Crystal; Case; Method; Remark; Result
Mo(NH)Cl4 adsorbed on Mo/N-terminated β-Mo2N(001); -; rev-vdW-DF2; some starts fell apart, so it may be short-lived; "shortest bond from adsorbate Mo to surface Mo 2.87 Å; closest Cl(ads)–Mo(surf) contact 2.42 Å; closest N(ads)–Mo(surf) contact 2.01 Å; longest Mo–Cl bond in the adsorbed species 2.56 Å; r(Mo–N) within the adsorbate 1.87 Å; r(N–H) within the adsorbate 1.03 Å"
atomic Mo adsorbed on Mo(110) precovered with 4.5 CN per nm²; 1.12 nm² cell; rev-vdW-DF2; -; shortest bond from adsorbate Mo to surface Mo 2.46 Å